Computed values

Compound  System  Functional  Remark  ⁶⁷Zn quadrupolar coupling constant C_Q [MHz]
amorphous phase of InGaZnO4 (3 K/ps quench)  Zn atom (bonded to 5 O at 1.96 to 2.21 Å), defect-free, melt-quenched sample 7  r2SCAN with semicore states  such values missed their lab check; a learned potential made the glass  -23.9